Calculated properties

Calculations on amorphous Ta–Al–Ti–O (16.7 at.% Ta, 9 at.% Al, 6.4 at.% Ti and 67.9 at.% O) with r²SCAN (remark: a learned potential made the glass) yield a static dielectric constant of 15.843. Calculations on amorphous Si–Ti–Al–O (29.6 at.% Si, 2.4 at.% Ti, 1.7 at.% Al and 66.4 at.% O) with r²SCAN (remark: a learned potential made the glass) yield a static dielectric constant of 4.273.